Crystal & Symmetry & System & Method & Remark & Computed bandgap energy [eV] \\
\hline
Ir-Rh-Cu compound IrRhCu$_{6}$ & P$\bar{6}$m2 & (0001) biaxial strain, ε$_{∥}$ = +2.4%, ε$_{⊥}$ = 0 & PBEsol & - & 0.00 \\
Ge2As2Te5 & P-3m1 & - & PBE0@PBE & doubtful: the k-points may have missed a band edge, or a crossing of bands & 1.05 \\
ordered Sn$_{0.25}$Si$_{0.75}$ & R3m & - & LDA & doubtful: the gap is so narrow that the bands may be crossed or inverted & 0.05 \\
BrCs$_{2}$I$_{5}$Pb & I4mm & - & vdW-DF & - & 0.00 \\